Crystal, Space group, Functional, Result, experiment
GeTe, #62, rVV10, volumetric mass density 5.711 g/cm3; mean NN distance 2.894 Å; cell length a 12.31 Å; lattice constant b 4.280 Å; c-axis lattice parameter 4.420 Å; min. NN distance for Ge 2.894 Å, GeTe (R3m): density = 6.2 g/cm³
MnZn, #221, GGA-PBE, average DOS within approximately ±0.2 eV of the Fermi level 0.560 states/eV per atom; average Fermi velocity 3.145 10⁵ m/s; spin polarization near the Fermi level -9.85 %; c11 93.54 GPa; c12 106.4 GPa; c44 105.7 GPa, -
cubic BaO₃Sn, -, CHGNet 0.3.0 (machine-learned potential), K0 119 GPa, "bulk modulus = 146 GPa (cubic, ceramic)"
AsCaIMg, #25, AM05, calculated min. direct gap 1.400 eV, -